Computed values

Calculations on TiGeRuO6 (P4_2nm, #102) with DFT (r2SCAN) yield a formation energy per atom of -2.08 eV/atom. Calculations on MoTcBr7 (C2/m) with r²SCAN+rVV10 yield a crystal density of 5.28 g/cm3, an E_compound − E_competing phases of 57 meV per atom and an E_coh of 3.16 eV/atom.